According to DFT-PBEsol, a random distribution of Zr on the Al sublattice of cubic ruthenium aluminide (Pm-3m, no. 221) (6% of Al sites, equivalent to 2.8 per 100 total lattice sites) has a typical dNN(Zr–Zr) of 4.71 angstrom, a typical interatomic distance from zirconium to the closest aluminum atom of 2.98 angstrom, a typical interatomic distance from zirconium to the closest ruthenium atom of 2.65 angstrom, a typical dNN(Al–Al) of 2.96 angstrom, a typical interatomic distance from aluminum to the closest ruthenium atom of 2.57 angstrom and a typical dNN(Ru–Ru) of 2.94 angstrom.